Simulation summary

HSE06 run on orthorhombic Sc2CrSbO8 [Cmmm], neutral Sc monovacancy, 24-atom cell (remark: doubtful) finished: computed largest spacing between adjacent energy levels near the Fermi level = 0.821 eV
HSE06 run on MnPt3O8, neutral Pt monovacancy in a sheet, 36-atom cell, from the pure elements (remark: not the ground state; doubtful: it includes the strain energy of another functional's geometry) finished: energy of formation = 6.04 eV
PBEsol run on rhombohedral TiMoC [R3m], Cr incorporated on the Mo sublattice (site 2 of 2), 1 in 8 finished: ΔE_sub = 0.36 eV
r2SCAN+D3(BJ)-ATM run on monoclinic CsRbIn2O2 [Cm] finished: computed band-gap energy = 1.09 eV
HSE12s run on orthorhombic IrRh2In3 (010) surface [Cmmm], 19.7 Å film finished: density of states N(E) averaged over approximately EF ± 0.2 eV = 0.346 states/eV per atom
PBE0-1/3 run on monoclinic PbSn5Se2S4 [C2] (remark: doubtful: it includes the strain energy of another functional's geometry) finished: energy of mixing ΔE_mix (reference states: PbSn5Se6 and PbSn5S6, both in space group C2/m) = 4.099 meV atom⁻¹
r2SCAN run on tetragonal ordered La3In0.75Al0.25 [P4/mmm], neutral In monovacancy (site 2 of 2), 32-atom cell finished: average outward movement of the atoms coordinating the defect site = 0.026 Å, greatest distance moved by any host atom = 0.077 Å
MACE-MPA-0 (machine-learned potential) run on monoclinic CdZn4Se2Te3 [Cm], neutral Se monovacancy (next to 1 Cd and 3 Zn), 30-atom cell, from the pure elements finished: energy of formation = 3.03 eV
HSE06 run on tetragonal W4Mn (100) surface [I4/m], 10.3 Å film finished: density of states N(E) averaged over approximately EF ± 0.2 eV = 0.433 states/eV per atom, spin polarisation in the vicinity of the Fermi level = -1.57 %, maximum local spin moment = 4.077 μ_B
MS1 run on ZrSn2Se6, Sb substituting for Se in a sheet, 1 in 24 (remark: doubtful: it includes the strain energy of another functional's geometry) finished: ΔE_sub = 1.33 eV
HSE06 run on trigonal NbMoSe3Te [P-3m1], As incorporated on the Se sublattice (site 3 of 3), 1 in 18 (remark: doubtful: it includes the strain energy of another functional's geometry) finished: ΔE_sub = 1.55 eV
r2SCAN run on monoclinic Sc3GeTe2 (010) surface [C2/c], 12.0 Å film finished: work function Φ = 3.56 eV
PBEsol+DMFT run on hexagonal Co3Si [P63/mmc], Zn incorporated on the Si sublattice, 1 in 6 finished: maximum long-time d-shell magnetic moment in the paramagnetic phase = 0.450 μ_B, largest equal-time local magnetic moment of any d shell = 1.487 μ_B
r2SCAN run on rhombohedral Y3Rh2 [R-3], neutral H interstitial, 30-atom cell finished: greatest distance moved by any host atom = 0.083 Å
r2SCAN run on AlAs, neutral Al monovacancy, 54-atom cell, As-rich (remark: doubtful) finished: energy of formation = 3.20 eV
HSEsol run on rhombohedral La2FeSnO6 (11-20) surface [R-3], 5.8 Å film (remark: not the ground state) finished: ionization potential (IP) = 4.85 eV
HSE06 run on tetragonal Y2ScGa2 [P4/mbm], neutral Ga monovacancy, 30-atom cell, from the pure elements (remark: doubtful: it includes the strain energy of another functional's geometry) finished: energy of formation = 2.21 eV
PBEsol+DMFT run on hexagonal Nb2CrFe3 [P63/mmc] finished: maximum long-time d-shell magnetic moment in the paramagnetic phase = 0.484 μ_B, largest equal-time local magnetic moment of any d shell = 2.017 μ_B, ratio of the quasiparticle effective mass to the band mass = 1.473
optB88-vdW run on spinel Mg2VO4, Cr incorporated on the vanadium sublattice, 1 in 4 finished: density of states N(E) averaged over approximately EF ± 0.4 eV = 0.363 states/eV per atom, spin polarisation in the vicinity of the Fermi level = 99.06 %, M_tot per cell = 5 μ_B, maximum local spin moment = 1.905 μ_B
HSE03 run on trigonal CoAl (11-20) surface [P3m1], 8.0 Å film (remark: doubtful: it includes the strain energy of another functional's geometry) finished: surface formation energy = 1.59 J/m2
HSE06 run on CaCu4Zn2, (101) slab, about 8 Å thick (on the ordered crystal's own axes), with Mn for the outermost Cu finished: computed band-gap energy = 0.00 eV
SOGGA run on tetragonal Ir5Co4 [I4/mmm] (remark: not the ground state; doubtful: it includes the strain energy of another functional's geometry) finished: formation enthalpy = 0.10 eV/atom
HISS run on rhombohedral MgMnIn4S8 [R3m] (remark: not the ground state) finished: density of states N(E) averaged over approximately EF ± 0.4 eV = 0.000 states/eV per atom, maximum local spin moment = 4.601 μ_B
r2SCAN run on monoclinic Y2IrNi (010) surface [P21/m], 8.1 Å film finished: work function Φ = 3.35 eV